DFT results

Formula & System & Theory & Remark & Result \\
\hline
an O vacancy with added N near the interface of amorphous SiO2 on amorphous InGaZnO4 (model 2) & 3.2 Å into the amorphous InGaZnO4 from interface 1 & HSE06 & one site in one model; a metastable level; this method missed its lab check & (+1/0) charge transition level above the VBM of amorphous InGaZnO$_{4}$ 1.50 eV; (0/-1) charge transition level above the VBM of amorphous InGaZnO$_{4}$ 0.97 eV \\
extra O atom at an interstitial site near the amorphous HfO$_{2}$/amorphous InGaZnO$_{4}$ interface & 0.5 Å into the amorphous HfO2 from interface 1, bonded to 1 O + 1 Zn at charge +2, bonded to 1 Hf + 1 In + 1 Zn at charge -2 & HISS & one site in one model; the glass itself may hold the carrier; a broken-symmetry spin state; its depth differs with its charge; the same calculation in HSE06 missed its lab check & (+2/+1) charge transition level above the VBM of amorphous InGaZnO$_{4}$ 0.87 eV \\
nitrogen on the oxygen site with added fluorine near the interface of a-Al$_{2}$O$_{3}$ on a-InGaZnO$_{4}$ & 2.5 Å into the amorphous InGaZnO4 from interface 1 & HSE06 & one site in one model; includes a wider rearrangement of the stack; this method missed its lab check & (+2/+1) charge transition level above the VBM of amorphous InGaZnO$_{4}$ 1.19 eV \\